Relaxed structures from a DFT study of the gas-phase oxidative addition Cu(hfac) + CH3CH2I → Cu(C2H5)(hfac)I; hfac: hexafluoroacetylacetonate

They can include metastable forms and fragments. Learned potentials proposed many of the starting structures.

A free molecule (7 C, 1 Cu, 6 F, 6 H, 1 I and 2 O atoms, singlet), relaxed in ωB97X-D3(BJ):
23
pbc="F F F"
Cu -0.727 -1.309 0.255
C -1.417 -2.193 -1.375
H -0.42 -2.098 -1.83
H -1.731 -3.237 -1.341
C -2.46 -1.248 -1.914
H -2.138 -0.197 -1.867
H -2.624 -1.491 -2.98
H -3.419 -1.363 -1.39
I -2.161 -2.907 1.325
O -0.038 -0.419 1.883
C 0.735 0.563 1.907
C 1.293 1.25 0.812
H 1.952 2.095 0.988
C 1.014 0.857 -0.495
O 0.281 -0.092 -0.891
C 1.653 1.639 -1.666
F 2.418 0.82 -2.404
F 2.419 2.659 -1.252
F 0.692 2.14 -2.46
C 1.091 1.031 3.34
F -0.025 1.342 4.014
F 1.891 2.111 3.345
F 1.722 0.047 3.996

The reactants' complex (7 C, 1 Cu, 6 F, 6 H, 1 I and 2 O atoms, singlet), relaxed in ωB97X-D3(BJ):
23
pbc="F F F"
Cu -1.674 0.167 0.627
O 0.184 -0.515 0.127
C 1.173 0.253 0.162
C 1.228 1.608 0.529
H 2.19 2.112 0.497
C 0.104 2.348 0.933
O -1.092 1.985 1.041
C 0.311 3.836 1.313
F -0.06 4.042 2.587
F -0.443 4.622 0.528
F 1.587 4.242 1.19
C 2.49 -0.44 -0.269
F 2.759 -1.47 0.553
F 3.555 0.377 -0.261
F 2.362 -0.932 -1.515
C -1.543 -2.705 -1.778
H -2.408 -2.705 -2.457
H -0.827 -3.466 -2.129
H -1.043 -1.727 -1.827
C -1.946 -3.034 -0.355
H -2.457 -4 -0.258
H -1.102 -2.987 0.343
I -3.349 -1.61 0.419
